First-principles data

Pb₂CdBr₆, freestanding sheet; vdW-DF-cx; EA: 3.54 eV
NbW3S4Se4 (Pm), neutral Se-on-W antisite (next to 2 S and 4 Se), 24-atom cell, from the pure elements; PBE+D3(BJ); E_f: 5.04 eV
PtAs2 (C2/m), (001) surface, 16.6 Å film; optB88-vdW; DOS within ~0.2 eV of EF: 0.410 states/eV per atom
CoCuAl2 (P4/mmm), (110) surface, 12.2 Å film; DFT-r2SCAN; DOS within ~0.2 eV of EF: 0.348 states/eV per atom; spin polarization around the Fermi energy: -2.56 %; maximum site-projected spin moment: 1.213 μ_B
Al₂InPAs₂ (I4̄m2), (100) surface, 4.1 Å film; DFT (LDA); EA: 3.97 eV
B2NP (R3m); LAK; theoretical band gap Eg: 0.74 eV
lonsdaleite-type Sn; DFT-PBEsol; lattice constant a: 4.613 Å; c-axis length: 7.573 Å
Co₄MoNb (F4̄3m), Zr_Nb, 1 in 4; DFT-PBEsol; lattice constant a: 6.604 Å; mean dopant-site bond length (CN = 16): 2.804 Å; per-atom volume change ΔV/V0: 1.040 %
chalcopyrite BeSiAs2 (I-42d); PBE0@PBE; theoretical largest spacing between adjacent energy levels near the Fermi level: 2.257 eV; theoretical ε(lowest unoccupied) − ε(highest occupied): 2.257 eV
TiO₂ (Pnma), (010) surface, 3.8 Å film; DFT-PBEsol; EA: 4.33 eV; vs measured: TiO2 (phase not stated): electron affinity 4.2 eV (approximate, solar cell photoanode)
MgO (Fm-3m), (110) surface, 9.0 Å film; revPBE (remark: doubtful: it includes the strain energy of another functional's geometry); surface energy per unit area: 1.99 J m-2; vs measured: MgO (Fm-3m): mean surface energy 1 J/m² (298 K, in vacuum)
Co (Fm-3m); DFT-PBE; lattice constant a: 3.517 Å; mass density: 9.000 g/cm³; average nearest-neighbor distance ⟨dNN⟩: 2.487 Å; smallest interatomic separation: 2.487 Å; vs measured: a = 3.552 Å (fcc, 298 K, metastable phase), density 8.8 g/cm³ (fcc, 298 K)